Crystal & Space group & Case & Method & Remark & E$_{surf}$ [J/m2] & expt. \\
\hline
gallium(III) phosphate (GaPO$_4$) & I$\bar{4}$ & (100) surface plane, 9.9 Å film & DFT-r2SCAN & doubtful: it includes the strain energy of another functional's geometry & 1.0 & - \\
chalcopyrite magnesium silicon arsenide (110) & - & 6.3 Å film & DFT-r2SCAN & - & 0.8 & - \\
rock-salt caesium iodide (001) & - & 3.8 Å film & SevenNet-0+D3(BJ) (machine-learned potential) & - & 0.1 & - \\
zircon-type scandium orthoarsenate (110) & I4$_1$/amd & 7.2 Å film & DFT (LDA) & doubtful: it includes the strain energy of another functional's geometry & 1.1 & - \\
InGaAsSb & R3m & (11-20) surface, 6.4 Å film & MACE-MPA-0 (machine-learned potential) & - & 0.4 & - \\
Pd$_2$Al (010) & Pnma & 6.2 Å film & SevenNet-0 (machine-learned potential) & - & 1.4 & - \\
GaBO$_2$S (010) & Ima2 & 9.0 Å film & MACE-MPA-0 (machine-learned potential) & - & 0.3 & - \\
Ga2NP & P3m1 & (11-20) surface, 7.0 Å film & SevenNet-l3i5 (machine-learned potential) & - & 0.3 & - \\
Ag$_2$CuIn (11$\bar{2}$0) & P3m1 & 7.4 Å film & DFT-r2SCAN & doubtful: it includes the strain energy of another functional's geometry & 0.6 & - \\
Hg3STe2 & P3m1 & (11-20) surface, 4.5 Å film & DFT-PBEsol & - & 0.1 & - \\
CaAl$_2$Si$_2$ (11$\bar{2}$0) & P$\bar{3}$m1 & 6.2 Å film & DFT-PBE & doubtful: it includes the strain energy of another functional's geometry & 1.0 & - \\
FeTeSe (100) & Pmn2$_1$ & 9.3 Å film & DFT-PBE & doubtful: it includes the strain energy of another functional's geometry & 1.0 & - \\
TiCoCuAl (110) & P4mm & 5.9 Å film & RPBE & - & 1.7 & - \\
IrPtSi$_2$ (010) & Pmc2$_1$ & 18.1 Å film & DFT-PBEsol & - & 2.4 & - \\
GaAl3N4 & P3m1 & (11-20) surface, 7.8 Å film & DFT-PBEsol & - & 2.3 & - \\
beta-cobalt metal (001) & - & 8.7 Å film & DFT-PBE & doubtful: it includes the strain energy of another functional's geometry & 2.5 & Co (Fm-3m): mean surface energy 2.282 J/m² (high temperature, near melting point) \\
rutile rhodium(IV) oxide (100) & - & 4.5 Å film & DFT (LDA) & doubtful: it includes the strain energy of another functional's geometry & 2.0 & - \\
LiAgCl$_2$ (110) & P4/mmm & 10.7 Å film & PET-OMAD-S (machine-learned potential) & - & 0.1 & - \\
CaMg$_2$Sb$_2$ (0001) & P$\bar{3}$m1 & 22.4 Å film & DFT-r2SCAN & doubtful: it includes the strain energy of another functional's geometry & 0.6 & - \\
RuNi & P4/mmm & (101) surface, 10.6 Å film & BLYP & doubtful: it includes the strain energy of another functional's geometry & 1.6 & - \\
hcp aluminium (10$\bar{1}$1) & P6$_3$/mmc & 10.9 Å film & PET-MAD-S 1.6 (machine-learned potential) & - & 0.9 & Al (Fm-3m): mean surface energy 1.14 J/m² (at 23-32% of melting temperature, possibly oxidized surface, void annealing) \\
InGaP$_2$ (11$\bar{2}$0) & P3m1 & 10.0 Å film & DFT-PBEsol & - & 0.6 & - \\
NiCu$_5$ (100) & C2/m & 4.1 Å film & DFT-PBEsol & - & 1.7 & - \\
hexagonal Laves phase zirconium dialuminide (10$\bar{1}$0) & - & 9.1 Å film & DFT-r2SCAN & - & 1.8 & - \\